Calculated properties

Formula; Space group; Case; Method; Formation energy [eV]
LiHg2InTe4; No. 82; neutral Hg vacancy, Hg-rich; r²SCAN+rVV10; 1.80
Ni5Pd4; I4/mmm; neutral Ni vacancy, Ni-rich; r2SCAN; 0.99
W5Re2C7; No. 5; neutral C vacancy, C-rich; r2SCAN; 2.42
TaPd2Cu; I4/mmm; neutral Cu vacancy, Cu-rich; r2SCAN; 1.00
Zr5AgIn2; No. 65; neutral Zr vacancy, Zr-rich; r2SCAN; 1.65
Hf3GeO2(AsO4)4; No. 8; neutral O vacancy, O-rich; r2SCAN; 1.43
Mg9Zn3As4Te6; No. 156; neutral Te vacancy, Te-rich; r²SCAN+rVV10; 3.65
NaBiTeS; No. 129; neutral Te vacancy, Te-rich; r²SCAN+rVV10; 1.66
K4CuAgBi2; No. 12; neutral Ag vacancy, Ag-rich; r²SCAN+rVV10; 0.72
TaNiGa; Cmcm; neutral Ni vacancy, Ni-rich; r2SCAN; 2.05
Mg2GeTe4; Pnma; neutral Ge vacancy, Ge-rich; r²SCAN+rVV10; 1.87
CuZn19SnGe19N40; No. 1; neutral Cu vacancy, Cu-rich; r2SCAN; 2.97
PbO; P4/nmm; neutral Pb vacancy, Pb-rich; r2SCAN; 4.34
Ba2ZrTaO6; Fm-3m; neutral O vacancy, O-rich; r2SCAN; 7.05
LiV2O4 spinel; -; neutral O vacancy, O-rich; r2SCAN; 4.83
BaFeO3; No. 160; neutral O vacancy, O-rich; r²SCAN+U; 0.91
RbB4CN3; No. 63; neutral N vacancy, N-rich; r2SCAN; 7.19
Ta49Ni11Si12; No. 89; neutral Ta vacancy, Ta-rich; r2SCAN; 0.33
MgPt3; No. 221; neutral Mg vacancy, Mg-rich; r2SCAN; 3.23
Eu4Hf13N21; No. 12; neutral N vacancy, N-rich; PBEsol; 0.72
Ba2AgBiO6; No. 225; neutral O vacancy, O-rich; r²SCAN+rVV10; 0.75
RbBiSe2; No. 166; neutral Se vacancy, Se-rich; r²SCAN+rVV10; 2.56
MnGaAl3; No. 74; neutral Mn vacancy, Mn-rich; r2SCAN; 1.44
Li2TaNbO6; No. 146; neutral Ta vacancy, Ta-rich; r2SCAN; 14.60
Ba6Sr3In2As6Te3; No. 39; neutral Te vacancy, Te-rich; r²SCAN+rVV10; 4.15
Ca3Ga2As2S2; R-3m; neutral S vacancy, S-rich; r2SCAN; 5.33
K2CuVSe4; Fddd; neutral Cu vacancy, Cu-rich; r²SCAN+rVV10; 1.28
CrZr31O15N33; No. 1; neutral N vacancy, N-rich; r2SCAN; 0.31
SrV4O9; P4/n; neutral O vacancy, O-rich; r²SCAN+U; 4.29
AgOsO3; No. 167; neutral O vacancy, O-rich; r2SCAN; 3.12
CeSc2In9(BO3)12; No. 149; neutral O vacancy, O-rich; r2SCAN; 5.86
L12 ScPt3; -; neutral Sc vacancy, Sc-rich; r2SCAN; 5.47